DFT results

| crystal | system | method | remark | smallest bonded Ti–N distance [Å] | largest bond length d(Ti–N) [Å] | bond length between surface Ti and adsorbate F [Å] |
|---|---|---|---|---|---|---|
| bare TiN(100) | surface Ti atom (bonded to 5 N, and to F of the adsorbate; 0.1 Å below the adsorbate-free surface's top heavy atom) beside reacted hexafluorobutadiene (split into C4F5 (on Ti) and F (on Ti)), coverage 0.86 per nm² | r2SCAN+rVV10 | other products may be lower | 2.04 | 2.13 | 2.32 |